DFT results

GeSe<sub>2</sub> (P4<sub>1</sub>2<sub>1</sub>2, #92) by DFT-HSE06 => calculated band gap 1.87 eV [experimental value: GeSe2 (amorphous): optical gap 2.18 eV (298 K, Tauc gap)]
Rb<sub>2</sub>K<sub>2</sub>ZnP<sub>2</sub> (R-3m, #166) by DFT-r2SCAN => calculated band gap 1.24 eV
Cd<sub>3</sub>Al<sub>2</sub>S<sub>5</sub>Se (R3, #146), on the lattice of Zn3Al2S5Se by DFT-HSE06 => calculated band gap 3.14 eV
hexagonal Ge<sub>2</sub>Sb<sub>2</sub>Te<sub>5</sub>, +3% shear strain between [1-100] and [0001] by DFT (LDA) => calculated band gap 0.00 eV [experimental value: unstrained Ge2Sb2Te5 (hexagonal, P-3m1): optical gap 0.5 eV]
HfW2N (P4/nmm) by DFT-HSE06 => calculated band gap 0.00 eV
Y<sub>5</sub>O<sub>7</sub> (C2/m, #12), +3% uniaxial strain along [010] by DFT-HSE06 => calculated band gap 0.00 eV
Ti<sub>4</sub>O<sub>5</sub> (I4/m, #87), -1% biaxial strain in the (001) plane by DFT-HSE06 => calculated band gap 0.00 eV
Cu<sub>5</sub>Pt<sub>3</sub> (P4/mmm, #123) by DFT-PBEsol => calculated band gap 0.00 eV
BaNbAs<sub>2</sub> (R-3m, #166) by HISS => calculated band gap 0.00 eV
PbHg4Se5 (I-4m2) by DFT-HSE06 => calculated band gap 0.50 eV
Ge<sub>2</sub>Bi<sub>2</sub>S<sub>5</sub> (P-3m1, #164), -1.2% biaxial strain in the (0001) plane by r²SCANh => calculated band gap 1.13 eV
C<sub>4</sub>Cl<sub>6</sub> (C2/m, #12) by DD-RSH-CAM => calculated band gap 8.50 eV